Simulation summary

We ran DFT-PBEsol on the band of the bend of OH bonded to Ga and Mo (one mode per cell) at the reacting site before the step O-H* + O-MoO2Cl* → (O)2MoO2* + HCl (earlier: MoO2Cl2 binds at O-H and loses Cl as HCl) on amorphous InGaZnO4 surface with 6.9 OH groups per nm² (1.2 nm² surface cell) (remark: not checked against measurements; one small patch, and a learned potential made the glass; rough, from few k-points) and found that its total in-plane IR intensity per cell (both components added) is 200 km/mol. We ran DFT-PBEsol on the band of the bend of OH bonded to Hf (one mode per cell) at the reacting site before the step O-H* + MoO2Cl2 → O-MoO2Cl* + HCl on amorphous HfO2 surface with 6.7 OH groups per nm² (1.2 nm² surface cell) (remark: not checked against measurements; one small patch, and a learned potential made the glass) and found that its IR band intensity per simulation cell (electric field along the surface normal) is 8.5 km/mol. We ran DFT-PBEsol on the band of the torsion of CH3 bonded to three Ru (one mode per cell) at the reacting site before the step Me* → CH2* + H* (earlier: Me is adsorbed alone) on bare Ru(0001) (1.0 nm² cell) (remark: not checked against measurements) and found that its IR band intensity per simulation cell (electric field along the surface normal) is 0.0 km/mol. We ran rev-vdW-DF2 on the band of the skeletal bend at CH bonded to two C and Pt (mixed with the skeletal bend at C bonded to three C; the lower in wavenumber of 2 such; 2 modes per cell) at the reacting site after the step Pt(MeCp)Me3 → Pt(MeCp)Me2* + Me* on Ir(111) (clean) (1.0 nm² surface cell) (remark: not checked against measurements; other bonds also changed, which the equation doesn't show; the product may have lower forms) and found that its IR band intensity per simulation cell (electric field along the surface normal) is 1.3 km/mol. When the band of the bend of OH bonded to Si (mixed with the Si-O stretch of OH bonded to Si; motion of the slab's own bonds; 2 modes per cell) at the reacting site before the step O-H* + HfCl4 → O-HfCl3* + HCl on SiO2(101) (α-cristobalite, 4.9 single silanols/nm²) (1.6 nm² surface cell) is calculated with DFT-PBEsol (remark: not checked against measurements; rough, from few k-points), the total in-plane IR intensity per cell (both components added) is 210 km/mol. We ran DFT-PBEsol on the band of the rock of BH2 bonded to two Si (one mode per cell) at the reacting site after the step BH3(g) → BH2* + H* (at neighbouring atoms of two dimers in one row (bare Si and bare Si)) on Si(001)-(2×1) surface terminated with hydrogen except at the reaction site (2.4 nm² surface cell) (remark: not checked against measurements; the product may have lower forms; rough, from few k-points) and found that its total in-plane IR intensity per cell (both components added) is 100 km/mol. We ran DFT-PBEsol on the band of the umbrella of SiH3 bonded to Si (2 modes per cell) at the reacting site after the step Si2H6(g) → SiH3* + SiH3* (at the two atoms of one dimer (bare Si and bare Si)) on Si0.75Ge0.25(001)(2×1) with chemisorbed H on all spectator sites (2.4 nm² surface cell) (remark: not checked against measurements; the product may have lower forms) and found that its IR band intensity per simulation cell (electric field along the surface normal) is 170 km/mol. When the band of the antisymmetric Si-C stretch of CH3 bonded to Mo and Si (one mode per cell) at the reacting site before the step F* + SiMe3* → SiMe3F (earlier: SiMe3F dissociates at its bond to F) on Mo(110) (clean) (1.1 nm² surface cell) is calculated with rev-vdW-DF2 (remark: not checked against measurements), the IR band intensity per simulation cell (electric field along the surface normal) is 0.0 km/mol.